Calculated properties

Calculations on chalcopyrite LiInTe2 in I-42d with DFT-r2SCAN yield a lattice thermal conductivity along a at 300 K by the Boltzmann equation in r2SCAN of 4.62 W/(m K), a lattice thermal conductivity along b at 300 K by the Boltzmann equation in r2SCAN of 4.62 W/(m K), a lattice thermal conductivity along c at 300 K by the Boltzmann equation in r2SCAN of 6.35 W/(m K), a free path beyond which half of the heat is carried at 300 K by the Boltzmann equation in r2SCAN of 137.3 nm, a mean lattice thermal conductivity with one isotope of each element at 300 K by the Boltzmann equation in r2SCAN of 5.29 W/(m K) and a share of the heat-carrying phonons' scattering that is by four-phonon collisions at 300 K by the Boltzmann equation in r2SCAN of 22.3 %.
With DFT-r2SCAN, we obtain for Al$_{2}$Si$_{2}$O$_{7}$ in P2$_{1}$/c, monoclinic a lattice thermal conductivity along a at 300 K by the Boltzmann equation in r2SCAN of 19.22 W/(m K), a lattice thermal conductivity along b at 300 K by the Boltzmann equation in r2SCAN of 18.90 W/(m K), a lattice thermal conductivity along c at 300 K by the Boltzmann equation in r2SCAN of 17.83 W/(m K), a free path beyond which half of the heat is carried at 300 K by the Boltzmann equation in r2SCAN of 112.3 nm, a mean lattice thermal conductivity with one isotope of each element at 300 K by the Boltzmann equation in r2SCAN of 19.02 W/(m K) and a share of the heat-carrying phonons' scattering that is by four-phonon collisions at 300 K by the Boltzmann equation in r2SCAN of 6.9 %.
With DFT-r2SCAN, we obtain for potassium magnesium antimonide (KMgSb) in P4/nmm, tetragonal a lattice thermal conductivity along a at 300 K by the Boltzmann equation in r2SCAN of 4.86 W/(m K), a lattice thermal conductivity along b at 300 K by the Boltzmann equation in r2SCAN of 4.86 W/(m K), a lattice thermal conductivity along c at 300 K by the Boltzmann equation in r2SCAN of 1.54 W/(m K), a free path beyond which half of the heat is carried at 300 K by the Boltzmann equation in r2SCAN of 29.0 nm, a mean lattice thermal conductivity with one isotope of each element at 300 K by the Boltzmann equation in r2SCAN of 3.81 W/(m K) and a share of the heat-carrying phonons' scattering that is by four-phonon collisions in r2SCAN at 300 K of 11.3 %.
With r2SCAN+rVV10, we obtain for chalcopyrite BeSnAs$_{2}$ a lattice thermal conductivity along a at 300 K by the Boltzmann equation in r2SCAN of 26.31 W/(m K), a lattice thermal conductivity along b at 300 K by the Boltzmann equation in r2SCAN of 26.31 W/(m K), a lattice thermal conductivity along c at 300 K by the Boltzmann equation in r2SCAN of 22.74 W/(m K), a free path beyond which half of the heat is carried at 300 K by the Boltzmann equation in r2SCAN of 244.0 nm, a mean lattice thermal conductivity with one isotope of each element at 300 K by the Boltzmann equation in r2SCAN of 26.83 W/(m K) and a share of the heat-carrying phonons' scattering that is by four-phonon collisions in r2SCAN with dispersion forces at 300 K of 7.7 %.
Calculations on rubidium gold selenide (RbAuSe) in Cmcm, orthorhombic with r2SCAN+rVV10 yield a lattice thermal conductivity along a at 300 K by the Boltzmann equation in r2SCAN of 1.52 W/(m K), a lattice thermal conductivity along b at 300 K by the Boltzmann equation in r2SCAN of 0.46 W/(m K), a lattice thermal conductivity along c at 300 K by the Boltzmann equation in r2SCAN of 0.65 W/(m K), a free path beyond which half of the heat is carried at 300 K by the Boltzmann equation in r2SCAN of 6.3 nm, a mean lattice thermal conductivity with one isotope of each element at 300 K by the Boltzmann equation in r2SCAN of 0.88 W/(m K) and a share of the heat-carrying phonons' scattering that is by four-phonon collisions at 300 K by the Boltzmann equation in r2SCAN of 23.2 %.
With DFT-r2SCAN, we obtain for MgZrO3 in R3c a lattice thermal conductivity along a at 300 K by the Boltzmann equation in r2SCAN of 10.27 W/(m K), a lattice thermal conductivity along b at 300 K by the Boltzmann equation in r2SCAN of 10.27 W/(m K), a lattice thermal conductivity along c at 300 K by the Boltzmann equation in r2SCAN of 11.26 W/(m K), a free path beyond which half of the heat is carried at 300 K by the Boltzmann equation in r2SCAN of 50.5 nm, a mean lattice thermal conductivity with one isotope of each element at 300 K by the Boltzmann equation in r2SCAN of 10.75 W/(m K) and a share of the heat-carrying phonons' scattering that is by four-phonon collisions at 300 K by the Boltzmann equation in r2SCAN of 3.3 %.
With r2SCAN+rVV10, we obtain for chalcopyrite lithium gallium ditelluride a lattice thermal conductivity along a at 300 K by the Boltzmann equation in r2SCAN of 5.30 W/(m K), a lattice thermal conductivity along b at 300 K by the Boltzmann equation in r2SCAN of 5.30 W/(m K), a lattice thermal conductivity along c at 300 K by the Boltzmann equation in r2SCAN of 7.20 W/(m K), a free path beyond which half of the heat is carried at 300 K by the Boltzmann equation in r2SCAN of 105.5 nm, a mean lattice thermal conductivity with one isotope of each element at 300 K by the Boltzmann equation in r2SCAN of 6.11 W/(m K) and a share of the heat-carrying phonons' scattering that is by four-phonon collisions at 300 K by the Boltzmann equation in r2SCAN of 19.3 %.
Calculations on Cu6Zn3Sn3Se4S8 in Cm with DFT-r2SCAN yield a lattice thermal conductivity along a at 300 K by the Boltzmann equation in r2SCAN of 7.68 W/(m K), a lattice thermal conductivity along b at 300 K by the Boltzmann equation in r2SCAN of 6.74 W/(m K), a lattice thermal conductivity along c at 300 K by the Boltzmann equation in r2SCAN of 6.04 W/(m K), a free path beyond which half of the heat is carried at 300 K by the Boltzmann equation in r2SCAN of 232.8 nm, a mean lattice thermal conductivity with one isotope of each element at 300 K by the Boltzmann equation in r2SCAN of 6.86 W/(m K) and a share of the heat-carrying phonons' scattering that is by four-phonon collisions in r2SCAN at 300 K of 16.6 %.
With DFT-r2SCAN, we obtain for CdSnTeO$_{6}$ in P312, trigonal a lattice thermal conductivity along a at 300 K by the Boltzmann equation in r2SCAN of 9.41 W/(m K), a lattice thermal conductivity along b at 300 K by the Boltzmann equation in r2SCAN of 9.41 W/(m K), a lattice thermal conductivity along c at 300 K by the Boltzmann equation in r2SCAN of 5.31 W/(m K), a free path beyond which half of the heat is carried at 300 K by the Boltzmann equation in r2SCAN of 37.7 nm, a mean lattice thermal conductivity with one isotope of each element at 300 K by the Boltzmann equation in r2SCAN of 8.21 W/(m K) and a share of the heat-carrying phonons' scattering that is by four-phonon collisions at 300 K by the Boltzmann equation in r2SCAN of 7.1 %.
With DFT-r2SCAN, we obtain for chalcopyrite silver gallium diselenide a lattice thermal conductivity along a at 300 K by the Boltzmann equation in r2SCAN of 0.85 W/(m K), a lattice thermal conductivity along b at 300 K by the Boltzmann equation in r2SCAN of 0.85 W/(m K), a lattice thermal conductivity along c at 300 K by the Boltzmann equation in r2SCAN of 0.74 W/(m K), a free path beyond which half of the heat is carried at 300 K by the Boltzmann equation in r2SCAN of 7.5 nm, a mean lattice thermal conductivity with one isotope of each element at 300 K by the Boltzmann equation in r2SCAN of 0.82 W/(m K) and a share of the heat-carrying phonons' scattering that is by four-phonon collisions in r2SCAN at 300 K of 35.4 %. In experiments on it, the thermal conductivity is 1.1 W/(m K) (single crystal, in the basal plane) and the thermal conductivity is 1 W/(m K) (single crystal, along c).
With r2SCAN+rVV10, we obtain for Y$_{4}$Te$_{2}$SeS$_{4}$ in C2/m, monoclinic a lattice thermal conductivity along a at 300 K by the Boltzmann equation in r2SCAN of 3.13 W/(m K), a lattice thermal conductivity along b at 300 K by the Boltzmann equation in r2SCAN of 2.68 W/(m K), a lattice thermal conductivity along c at 300 K by the Boltzmann equation in r2SCAN of 3.17 W/(m K), a free path beyond which half of the heat is carried at 300 K by the Boltzmann equation in r2SCAN of 24.5 nm, a mean lattice thermal conductivity with one isotope of each element at 300 K by the Boltzmann equation in r2SCAN of 3.02 W/(m K) and a share of the heat-carrying phonons' scattering that is by four-phonon collisions at 300 K by the Boltzmann equation in r2SCAN of 12.2 %.
With DFT-r2SCAN, we obtain for CaCd(CO$_{3}$)$_{2}$ in R$\bar{3}$, rhombohedral a lattice thermal conductivity along a at 300 K by the Boltzmann equation in r2SCAN of 3.39 W/(m K), a lattice thermal conductivity along b at 300 K by the Boltzmann equation in r2SCAN of 3.39 W/(m K), a lattice thermal conductivity along c at 300 K by the Boltzmann equation in r2SCAN of 2.87 W/(m K), a free path beyond which half of the heat is carried at 300 K by the Boltzmann equation in r2SCAN of 17.7 nm, a mean lattice thermal conductivity with one isotope of each element at 300 K by the Boltzmann equation in r2SCAN of 3.24 W/(m K) and a share of the heat-carrying phonons' scattering that is by four-phonon collisions at 300 K by the Boltzmann equation in r2SCAN of 22.8 %.